PBEsol+U predicts that EuHgSnS4 [Ama2] has a highest polar longitudinal frequency of 381 cm-1.

r2SCAN and r2SCAN+rVV10 predicts that NH4Al(CO3)(OH)2 [Pnma] has a highest polar longitudinal frequency of 3593 cm-1.

r2SCAN predicts that CaAl12Si4O27 [P-3] has a highest polar longitudinal frequency of 1054 cm-1.

r2SCAN and PBEsol gives Gd4Al4O11 [Pm] a highest polar longitudinal frequency of 742 cm-1.

r2SCAN+U and HSE06 predicts that Ca2NiWO6 [P21/c] has a highest polar longitudinal frequency of 772 cm-1.

r2SCAN gives tetragonal ZrAg2F6 [P4_2/mnm] (remark: has imaginary modes) a highest polar longitudinal frequency of 563 cm-1.

r2SCAN predicts that rhombohedral ScZn2SbO6 [R3] has a highest polar longitudinal frequency of 732 cm-1.

r2SCAN and HSE06 gives orthorhombic TiCuBaS3 [Cmcm] a highest polar longitudinal frequency of 346 cm-1.

r2SCAN predicts that Ca10V3O12(PO4)3F2 [P-6] has a highest polar longitudinal frequency of 1093 cm-1.

r2SCAN gives orthorhombic BaBiSe2O6Cl [Cmc2_1] a highest polar longitudinal frequency of 826 cm-1.

r2SCAN gives monoclinic strontium germanate (SrGeO3) [C2/c] a highest polar longitudinal frequency of 888 cm-1.

r2SCAN gives monoclinic SrLiBO3 [P2_1/c] a highest polar longitudinal frequency of 1366 cm-1.

r2SCAN+U and HSE06 predicts that triclinic V3MgY4O12 [P-1] has a highest polar longitudinal frequency of 736 cm-1.

r2SCAN and r2SCAN+rVV10 gives hexagonal AuAgY2S4 [P-6m2] (remark: has imaginary modes) a highest polar longitudinal frequency of 403 cm-1.

r2SCAN predicts that cubic strontium hexafluorotitanate (SrTiF6) [Fm-3m] (remark: has imaginary modes) has a highest polar longitudinal frequency of 685 cm-1.

r2SCAN gives tetragonal Ge3O4 [P4_2/mbc] a highest polar longitudinal frequency of 680 cm-1.